{"compound": "amorphous HfO2 with a surface OH density of 6.7 nm⁻²", "system": "surface Hf atom (bonded to 5 O; 3.1 Å below the adsorbate-free surface's top heavy atom) beside reacted SiH2 (turned into H3OSi (with OH from the slab, on O)), surface coverage 0.84 nm⁻²", "method": "PBEsol ΔSCF on r2SCAN+rVV10 geometries", "remark": "its lab check passed, but had no case like this; one small patch, and a learned potential made the glass; its calibration, in a metal, may not carry over; other products may be lower; less sure, as electrons probably drifted into a level that the hole pulls down; less sure for a transition metal in a compound", "Hf 4f7/2 core-level binding energy (CLBE, from the surface's pre-adsorption vacuum level, aligned to one measured peak) [eV]": 20.05}